Calculated properties

Calculations on B4Ca2Ir5 (space group No. 69) with r2SCAN yield a DOS(E_F) of 0.36 per eV per atom.